DFT results

At the rev-vdW-DF2 level, Hf(NH)Cl* → HfCl* + NH* on Hf/N-terminated HfN(100) shows a Hf-N bond length in the transition state (breaking bond) of 3.20 Å, a ν_imag of the transition state (magnitude, slab frozen) of 44 cm⁻¹, a net charge on the adsorbate at the saddle point (Bader partitioning) of -1.05 e and a ZPVE correction to the forward barrier height of -0.02 eV.
At the HSE level, a Na-on-Al substitution in wurtzite aluminum nitride (P6₃mc) (charge +2, spin 1, about C3v symmetry, nucleus: Al with 4 N at 1.86 to 1.89 Å, 1.89 Å from the atom with the most spin, mean of 6 alike) (remark: the ground state is unsure; may be spin-contaminated; the isotropic part lacks core polarization) shows a ²⁷Al isotropic hyperfine coupling constant of -14.5 MHz and a ²⁷Al dipolar hyperfine coupling b (A_∥ = a_iso + 2b) of 0.60 MHz.